Simulation summary

* HfUNa₂N₄ (P2/m): r2SCAN E_form -1.31 eV per atom
* SnFeCu₆S₈ (F4̄3m): r2SCAN volume magnetization μ_0M 0.082 T, spin polarization at the Fermi level 45 %
* La2CdRhO6 (P21/c): r2SCAN volume magnetization μ_0M 0.086 T
* C₇H₈ClN₃O₄ (Cc): r2SCAN+rVV10 E_hull 340 meV/atom, atomization energy per atom 4.67 eV per atom, density ρ 1.70 g/cc